Simulation summary

Task: estimate the r2SCAN meta-GGA result for an O atom (neighbours Ga at 1.85 Å (which has 4 O), Ga at 1.90 Å (3 O), In at 2.16 Å (5 O); 2.93 Å from the defect) at an O vacancy (charge 0; the missing O was bonded to 1 In, 1 Ga and 1 Zn; nearest metals Ga at 1.6 Å, Zn at 1.6 Å, In at 1.9 Å, Ga at 3.5 Å and Ga at 3.6 Å) in amorphous InGaZnO$_{4}$ quenched at 3 K/ps (remark: not checked against measurements; a learned potential made the glass; with the core hole its sign may differ).
Answer: ΔE$_{B}$(O 1s, initial state) with respect to the pristine-film O average 0.32 eV and defect-induced initial-state shift in the O 1s binding energy of the same atom -0.18 eV

Q: What does RPBE//r²SCAN+rVV10 give for the ligand transfer F* + B(OCH3)3 → OCH3* + BF(OCH3)2, which hands OCH3 to a top Ga atom (originally bonded to 3 F and 2 O) on β-Ga$_{2}$O$_{3}$(010) slab with a fluorinated surface holding 11.6 F per nm² (periodic surface cell, 1.37 nm² in area) (remark: not checked against measurements; the surface is metastable, as it has a lower form)?
A: The E$_{ads}$ before reaction (negative = bound) is -0.14 eV, the reaction energy from the separated reactants to the separated products is 0.20 eV, the energy of the adsorbed product state with respect to the separated reactants is 1.15 eV, the energy change on desorption of the gaseous product is -0.94 eV and the E$_{rxn}$ for the most stable form of the surface found, isolated reactants to isolated products is -0.20 eV.

Q: What does optB86b-vdW give for an antiparallel bilayer of GaSe-type InS on ZrSe2 midway between AbC AccA and AbC BaaB stacking (stacking listed bottom to top, anions in uppercase, layers strained to a common in-plane lattice constant) (remark: not checked against measurements)?
A: The electrostatic potential step Δφ across the slab (vacuum above minus below) is -22.2 mV.

Task: estimate the r²SCAN+rVV10 result for the removal of one surface atom as SiF4(g) on initially bare Si(111), with adatoms and rest atoms (2×2), after adsorbing 19.5 F per nm² (1.53 nm² cell) (remark: not checked against measurements; a rebuilt layer, which a real surface needn't reach; an upper bound).
Answer: energy required for removal at the least strongly held site found, any ligands being taken from the surface 1.59 eV

Q: What does DD-PBE0 give for interstitial O in amorphous In-Ga-O with an In/Ga atomic ratio of 1/1 (where, in charge state 0, a peroxide bond joins an O lying 1.94 Å from Ga and 2.27 Å from In to an O lying 1.89 and 2.07 Å from two Ga atoms) (remark: a learned potential made the glass; not checked against measurements, and a related check on crystals missed; a single hole may be bound too weakly; one site in one model)?
A: The effective electron correlation energy (U) is -0.96 eV.

Q: What does r2SCAN meta-GGA give for sulfur replacing oxygen (S$_\text{O}$) in HZO (HfZrO$_{4}$) [Pc, monoclinic] (O site, CN = 2 Hf + 1 Zr, ⟨d⟩ = 2.11 Å, M = 0 μB (q = +4) and 1 μB (q = +3), metastable geometry for q = +4) (remark: it has rearranged away from the named sites; one charge is never the lowest (negative U); from an extrapolated curve; such values missed their lab check)?
A: The relaxation energy in charge state +4, from the equilibrium geometry of charge state +3 is 1.92 eV and the Huang–Rhys factor for lattice relaxation after the charge-state change +3 → +4, evaluated in charge state +4 is 39.

Task: estimate the HSE06 ΔSCF on r²SCAN+rVV10 geometries result for a C atom (bonded to 3 H and C; 2.6 Å above the adsorbate-free surface's top heavy atom) of intact adsorbed Zr(NEtMe)4 on a-Al$_{2}$O$_{3}$ functionalized with OH at 7.2 groups/nm² (surface coverage 0.45 nm⁻²) (remark: its lab check passed, but had no case like this; one small patch, and a learned potential made the glass; the surface is metastable, as it has a lower form; at best metastable, as a reacted form is lower; a bond of the surface opens).
Answer: BE(C 1s) relative to E$_{vac}$ of the surface prior to adsorption (single-line experimental calibration) 289.73 eV

Task: estimate the RPBE//rev-vdW-DF2 result for the surface reaction ZrCl$_{4}$* + AlH$_{3}$* → AlH$_{3}$Cl* + ZrCl$_{3}$* on Al-terminated D0_23-ZrAl$_{3}$(110).
Answer: E$_{TS}$ − E$_{IS}$, with the reactants adsorbed separately as the initial state 1.29 eV

Task: estimate the HSE06 hybrid DFT result for an O-vacancy defect with 2 added F near the interface of amorphous HfO$_{2}$ on amorphous SiO$_{2}$, model 2 (at a depth of 0.3 Å in amorphous HfO$_{2}$ from interface 1) (remark: one site in one model; a lower structure may be missing; not checked against measurements).
Answer: total binding energy with respect to 2 isolated F atoms (positive = stable), Fermi level at the a-HfO$_{2}$ valence band edge 3.93 eV and energy required to remove 2 F as free atoms, with E$_{F}$ at the mid-gap of amorphous HfO$_{2}$ 9.48 eV

Task: estimate the r²SCAN+rVV10//rev-vdW-DF2 result for the reaction MoO(PhEt)* → Mo(PhEt)* + O* on Mo(321) precovered with 13.2 O per nm² (1.67 nm² cell, PhEt: ethylbenzene) (remark: the same calculation in rev-vdW-DF2 missed its lab check on clean surfaces' barriers; the layer has a lower arrangement that the search missed; the barrier may be too high, as the path starts above the reactants' lowest state; the clean surface was searched harder than the layer; it binds differently on the clean surface).
Answer: transition-state destabilisation relative to the clean surface, both energies referenced to the gas (positive = less stable) 2.13 eV

Task: estimate the CCSD(T)//ωB97X-D3(BJ) result for the protolytic elimination of HF from MoF$_{6}$ + CH$_{3}$CH$_{2}$OH to form Mo(CH$_{3}$CH$_{2}$O)F$_{5}$ in the gas phase (remark: the same calculation in ωB97M-V missed its lab check on transition metals' reaction enthalpies).
Answer: ΔH$_{rxn}$ at 298 K -52.4 kJ mol⁻¹

Q: What does ωB97X-D3(BJ) give for the reactant complex of the gas-phase protolysis Hf(NH2)3Cl + NH3 → Hf(NH2)4 + HCl (singlet)?
A: The Hf–Cl distance (bond broken in the reaction) is 2.43 angstrom, the MBO of the Hf–Cl bond that breaks in the reaction is 0.91, the H–N distance (bond broken in the reaction) is 1.02 angstrom, the MBO of the H–N bond that breaks in the reaction is 0.97, the Hf-N internuclear distance for the bond formed in going from reactants to products is 2.46 angstrom and the Mayer bond order of the Hf–N bond formed in the reaction is 0.29.